Task: estimate the GGA-PBE result for a 2D slab of indium(II) sulfide (InS).
Answer: softest optical mode frequency at q = 0 (negative if unstable) 43.67 1/cm

Task: estimate the GGA-PBE result for scandium orthoniobate (ScNbO<sub>4</sub>) (Cmmm, #65) (-0.75% [100] uniaxial strain).
Answer: softest optical mode frequency at q = 0 (negative if unstable) -157.8 1/cm

Task: estimate the PET-MAD-S 1.6+D3(BJ) (machine-learned potential) result for Y<sub>2</sub>ScInN<sub>4</sub> (I-4m2, #119).
Answer: softest optical mode frequency at q = 0 (negative if unstable) 115.6 1/cm

Q: What does GGA-PBEsol give for ordered InP<sub>0.2</sub>As<sub>0.8</sub> (I-4, #82) (under biaxial strain of +2% in the (001) plane)?
A: The softest optical mode frequency at q = 0 (negative if unstable) is 58.98 1/cm.

Task: estimate the GGA-PBE result for Pb2SSe (P-4m2).
Answer: softest optical mode frequency at q = 0 (negative if unstable) 21.85 1/cm

Q: What does rev-vdW-DF2 give for carbon (C) (R-3m, #166)?
A: The softest optical mode frequency at q = 0 (negative if unstable) is 13.63 1/cm.

Task: estimate the MACE-MPA-0 (machine-learned potential) result for ordered Ga<sub>0.5</sub>Al<sub>0.5</sub>Sb (Pmc2<sub>1</sub>, #26) (under +5.4% shear between [100] and [010]).
Answer: softest optical mode frequency at q = 0 (negative if unstable) 44.12 1/cm

Q: What does GFN1-xTB (tight binding) give for wurtzite SiGe (P63mc) (-0.8% biaxial strain in the (0001) plane)?
A: The softest optical mode frequency at q = 0 (negative if unstable) is 61.90 1/cm.

Q: What does GGA-PBEsol give for Sn2BiNbO6 (Amm2)?
A: The softest optical mode frequency at q = 0 (negative if unstable) is 55.87 1/cm, the mean high-frequency relative permittivity is 6.059 and the directionally averaged long-wavelength refractive index is 2.462.

Q: What does GFN1-xTB (tight binding) give for Nb<sub>2</sub>Mo<sub>2</sub>Se<sub>7</sub>Te (Pm, #6) (remark: doubtful: it relaxed to a cell whose proportions differ from the given one's by over 8%)?
A: The softest optical mode frequency at q = 0 (negative if unstable) is 27.91 1/cm.

Task: estimate the PBE+D3(BJ) result for 2H-carborundum (P6<sub>3</sub>mc, #186).
Answer: softest optical mode frequency at q = 0 (negative if unstable) 262.1 1/cm

Task: estimate the PET-MAD-S 1.6 (machine-learned potential) result for InAlPAs (P3m1).
Answer: softest optical mode frequency at q = 0 (negative if unstable) 73.06 1/cm

Task: estimate the EDIP (force field) result for hexagonal diamond elemental silicon (biaxially strained by +4.5% in the (0001) plane, cell otherwise fixed).
Answer: softest optical mode frequency at q = 0 (negative if unstable) 172.5 1/cm

Q: What does PW91 give for Mg<sub>2</sub>CdZnO<sub>4</sub> (P4/mmm, #123)?
A: The softest optical mode frequency at q = 0 (negative if unstable) is 108.3 1/cm.

Task: estimate the LDA result for CdSiS<sub>2</sub> (P-6m2, #187).
Answer: softest optical mode frequency at q = 0 (negative if unstable) 41.22 1/cm

Task: estimate the PET-OMAD-S+D3(BJ) (machine-learned potential) result for ε-InSe (P-6m2) (+3% biaxial strain in the (0001) plane, other dimensions held).
Answer: softest optical mode frequency at q = 0 (negative if unstable) 19.64 1/cm

Q: What does MACE-MPA-0 (machine-learned potential) give for Na<sub>2</sub>TaAsO<sub>6</sub> (R-3, #148)?
A: The softest optical mode frequency at q = 0 (negative if unstable) is 49.83 1/cm.

Task: estimate the rev-vdW-DF2 result for B2 ruthenium monoaluminide (Pm-3m, #221) (under biaxial strain of +2% in the (111) plane).
Answer: softest optical mode frequency at q = 0 (negative if unstable) 274.3 1/cm

Task: estimate the PET-OMat-S (machine-learned potential) result for ordered Ge<sub>0.5</sub>Si<sub>0.5</sub>O<sub>2</sub> (F-43m, #216).
Answer: softest optical mode frequency at q = 0 (negative if unstable) -116.5 1/cm

Q: What does GGA-PBEsol give for BaAlPb (P-6m2, #187)?
A: The softest optical mode frequency at q = 0 (negative if unstable) is -60.97 1/cm.

Q: What does MACE-MPA-0 (machine-learned potential) give for Ga<sub>3</sub>PAsBi (Imm2, #44)?
A: The softest optical mode frequency at q = 0 (negative if unstable) is 50.35 1/cm.

Task: estimate the PBE+D3(BJ) result for HfNCl (R-3m).
Answer: softest optical mode frequency at q = 0 (negative if unstable) 106.8 1/cm

Q: What does GFN1-xTB (tight binding) give for AlGa3P4 (P-43m) (+3% biaxial strain in the (001) plane, other dimensions held)?
A: The softest optical mode frequency at q = 0 (negative if unstable) is 92.97 1/cm.

Task: estimate the PET-OMAD-S (machine-learned potential) result for TaNb<sub>2</sub>C<sub>3</sub> (Immm, #71) (under biaxial strain of -2% in the (001) plane).
Answer: softest optical mode frequency at q = 0 (negative if unstable) 99.00 1/cm